Calculated properties

- PtCu2O4 (space group I41/a): DFT-LDA theoretical band gap E_g 0.00 eV
- Si2COS (space group Cc), -2.4% uniaxial strain along [010], other dimensions held: PBE0@PBE theoretical band gap E_g 4.46 eV
- CdZnPt2F12 (space group P-1): HSE06@PBE theoretical band gap E_g 4.07 eV
- rutile GeO2 (space group P4_2/mnm): PBE0@PBE theoretical band gap E_g 3.69 eV; vs observed: optical gap = 5.35 eV (rutile, direct-allowed transition)